First-principles data

| formula | space group | case | method | remark | perpendicular strain ε_⊥ along the (0001) normal [%] |
|---|---|---|---|---|---|
| Mg2HfBiO6 | R3 | -1.2% biaxial strain in the (0001) plane | r2SCAN | - | 1.001 |
| AlGa3As3Sb | R3m, #160 | -1.2% biaxial strain in the (0001) plane | HSE06 | - | 0.569 |
| GaZnScO4 | R3m, #160 | +1.2% biaxial strain in the (0001) plane | r2SCAN | - | -1.098 |
| CuPtSr2 | P6_3/mmc, #194 | -1.5% biaxial strain in the (0001) plane | r2SCAN | - | 0.845 |
| Sn7In2 | P-31m, #162 | +0.5% biaxial strain in the (0001) plane | r2SCAN | - | -0.367 |
| PtCo6Ge4 | P3m1, #156 | +3% biaxial strain in the (0001) plane | PBEsol | - | -3.297 |
| PbBeNa2P2 | P3m1, #156 | -1% biaxial strain in the (0001) plane | HSE06 | - | 0.358 |
| Zn2Be4Se5Te | P3m1, #156 | +0.5% biaxial strain in the (0001) plane | HSE06 | - | -0.201 |
| HfGeSi2O8 | P3, #143 | +1.6% biaxial strain in the (0001) plane | r2SCAN | - | -0.435 |
| NiZr2SbP | P6_3/mmc, #194 | +2.4% biaxial strain in the (0001) plane | r2SCAN | - | -3.170 |
| LaYO3 | P-6m2 | -1.6% biaxial strain in the (0001) plane | HSE06 | - | 0.479 |
| VSe | P63/mmc | +1% biaxial strain in the (0001) plane | r2SCAN | not the ground state | -0.737 |
| Hf2CN4 | P-3m1, #164 | +2% biaxial strain in the (0001) plane | HSE06 | - | -1.294 |
| W3TaS5Te3 | P3m1, #156 | -1.5% biaxial strain in the (0001) plane | r2SCAN+D3(BJ) | - | 0.519 |
| SnSSe | P6_3mc, #186 | +3% biaxial strain in the (0001) plane | r2SCAN+D3(BJ) | doubtful: two programs disagree under rev-vdW-DF2 | -2.279 |
| Li3N | P6/mmm, #191 | -1.2% biaxial strain in the (0001) plane | PBEsol | - | 0.114 |
| BiAuCa | P6_3mc, #186 | -1.5% biaxial strain in the (0001) plane | r2SCAN | - | 1.450 |
| Al2Cu3AgIr2 | R3m, #160 | +1% biaxial strain in the (0001) plane | r2SCAN | - | -0.566 |
| MoV2O6 | P-31m, #162 | +1.2% biaxial strain in the (0001) plane | r2SCAN | - | -1.331 |
| Ti2Si5C7 | R3m, #160 | -2.25% biaxial strain in the (0001) plane | r2SCAN | - | 0.882 |
| NaNCO | R3m | +1.2% biaxial strain in the (0001) plane | PBEsol | - | -0.530 |
| PtNbHfS6 | P3m1, #156 | -1.5% biaxial strain in the (0001) plane | r2SCAN+D3(BJ) | - | 1.052 |
| AuIrBa2 | R3m, #160 | -1.2% biaxial strain in the (0001) plane | r2SCAN | - | 0.529 |
| Mg7S5Se2 | R-3m, #166 | -1.6% biaxial strain in the (0001) plane | HSE06 | - | 0.861 |
| MoTiW2S8 | P3m1, #156 | -0.8% biaxial strain in the (0001) plane | r2SCAN+rVV10 | - | 0.339 |
| AlFe3N4 | R3m, #160 | +2.4% biaxial strain in the (0001) plane | PBEsol | - | -2.313 |
| beta-Ta2N | - | -1.5% biaxial strain in the (0001) plane | r2SCAN | - | 1.411 |
| Bi4Ag2Mg2Sr3 | P-3m1, #164 | -1.2% biaxial strain in the (0001) plane | r2SCAN | - | 0.827 |
| AuYO2 | P6_3/mmc, #194 | +0.5% biaxial strain in the (0001) plane | PBEsol | - | -0.341 |
| Ta2WS4Se2 | P-6m2, #187 | -4.5% biaxial strain in the (0001) plane | r2SCAN+D3(BJ) | - | 0.884 |
| Ge2Bi2S5 | P-3m1, #164 | +1.2% biaxial strain in the (0001) plane | r2SCAN+rVV10 | - | -1.063 |
| RhSrBaGe | R3m, #160 | -1% biaxial strain in the (0001) plane | r2SCAN | - | 0.285 |